{"compound": "orthorhombic CaAg2SiS4", "space_group": "I222", "method": "r²SCAN", "maximum e_33 over all directions [C m⁻²]": 0.60, "maximum longitudinal piezoelectric strain coefficient [pC/N]": 22.0, "maximum shear piezoelectric charge constant [pC/N]": 45.8, "magnitude of the hydrostatic piezoelectric coefficient d_h [pC/N]": 0.0, "effective g_33 along the optimum direction [mV m/N]": 152, "largest squared electromechanical coupling coefficient for thickness vibration [%]": 3.9}
{"compound": "rhombohedral BiMgO3", "space_group": "R3", "method": "r²SCAN", "maximum e_33 over all directions [C m⁻²]": 0.73, "maximum longitudinal piezoelectric strain coefficient [pC/N]": 3.6, "maximum shear piezoelectric charge constant [pC/N]": 5.4, "magnitude of the hydrostatic piezoelectric coefficient d_h [pC/N]": 5.5, "effective g_33 along the optimum direction [mV m/N]": 19.1, "largest squared electromechanical coupling coefficient for thickness vibration [%]": 1.5}